First-principles data

crystal & system & functional & remark & result \\
\hline
Si substituting for one Mo atom 2.3 Å beneath the stepped Mo(321) surface & - & rev-vdW-DF2 & this method missed its lab check on pure metals & energy to replace one molybdenum atom with silicon using the elemental solids as reservoirs -0.36 eV; energy change on moving the impurity to this site from an equivalent site 4.0 Å below the surface 0.00 eV \\
Rh(111) with one top-layer Rh atom replaced by Zr & - & BEEF-vdW on rescaled rev-vdW-DF2 geometries & the same calculation in rev-vdW-DF2 missed its lab check on pure metals & energy to replace one rhodium atom with zirconium using the elemental solids as reservoirs -2.41 eV; energy change on moving the impurity to this site from an equivalent site 4.3 Å below the surface -0.21 eV \\
Ni_Pd in Pd(100) (site depth 3.9 Å) & - & rev-vdW-DF2 & this method missed its lab check on pure metals; magnetic, but relaxed without spin & energy change on replacing one Pd with Ni (solid Pd and ferromagnetic solid Ni reservoirs) 0.15 eV \\
Si-terminated TaSi2(10-12) slab with As substituted at one Si site 0.4 Å below the surface & - & BEEF-vdW on rescaled rev-vdW-DF2 geometries & the same calculation in rev-vdW-DF2 missed its lab check on pure metals & ΔE for host + AsH3(g) → host with As in place of one Si + 3/2 H2(g) + Si(s) -1.50 eV; energy change on moving the impurity to this site from an equivalent site 4.2 Å below the surface -1.37 eV \\
Ge in place of one Pt atom 4.6 Å below the Pt(111) surface & - & RPBE on rescaled rev-vdW-DF2 geometries & the same calculation in rev-vdW-DF2 missed its lab check on pure metals & energy to replace one platinum atom with germanium using the elemental solids as reservoirs -0.84 eV \\
(112) slab of tetragonal MoSi2 with one Zn atom substituted at the Mo site 1.1 Å below its Si-terminated surface & off-site relaxation of Zn & r2SCAN+rVV10 on rescaled rev-vdW-DF2 geometries & the same calculation in rev-vdW-DF2 missed its lab check on pure metals; metastable, as a structure with a displaced host atom lies lower & energy to replace one molybdenum atom with zinc using the elemental solids as reservoirs 3.04 eV; energy change on moving the impurity to this site from an equivalent site 5.0 Å below the surface -0.67 eV \\
substitutional Cl impurity at a lattice site 3.0 Å beneath the (10$\bar{1}$0) surface of Ru & - & RPBE on rescaled rev-vdW-DF2 geometries & the same calculation in rev-vdW-DF2 missed its lab check on pure metals & incorporation energy of Cl in place of Ru (Cl supplied by gaseous HCl minus ½ H2, displaced atom going to crystalline Ru) 4.94 eV; energy change on moving the impurity to this site from an equivalent site 4.6 Å below the surface 0.03 eV \\
Pt substituting for one Rh atom at a depth of 4.3 Å in Al/Rh-terminated RhAl(110) & - & r2SCAN+rVV10 on rescaled rev-vdW-DF2 geometries & the same calculation in rev-vdW-DF2 missed its lab check on pure metals & energy to replace one rhodium atom with platinum using the elemental solids as reservoirs 0.31 eV \\
Zr in place of one Al atom 2.5 Å below the Al/Sc-terminated Al3Sc(111) surface & - & BEEF-vdW on rescaled rev-vdW-DF2 geometries & the same calculation in rev-vdW-DF2 missed its lab check on pure metals & energy to replace one aluminum atom with zirconium using the elemental solids as reservoirs 0.93 eV; energy change on moving the impurity to this site from an equivalent site 4.9 Å below the surface -0.18 eV \\
Sb in place of one Ti atom 4.2 Å below the Al-terminated γ-TiAl(110) surface & indices of the four-atom cell & r2SCAN+rVV10 on rescaled rev-vdW-DF2 geometries & the same calculation in rev-vdW-DF2 missed its lab check on pure metals; the slab may have a lower magnetic state & ΔE for host + SbH3(g) → host with Sb in place of one Ti + 3/2 H2(g) + Ti(s) -0.34 eV \\
W(100) with one top-layer W atom replaced by Si & - & rev-vdW-DF2 & this method missed its lab check on pure metals & energy to replace one tungsten atom with silicon using the elemental solids as reservoirs -1.60 eV; energy change on moving the impurity to this site from an equivalent site 4.6 Å below the surface -2.48 eV \\
S in place of one Si atom in the top plane of the Si-terminated MnP-type RhSi(011) surface & lattice constants ordered b < a < c & r2SCAN+rVV10 on rescaled rev-vdW-DF2 geometries & the same calculation in rev-vdW-DF2 missed its lab check on pure metals & incorporation energy of S in place of Si (vs. gaseous H2S less H2 for S, crystalline Si for the removed atom) -0.19 eV \\